First-principles data

Mo2 Ta5 in C2/m; HSE; computed band gap: 0.00 eV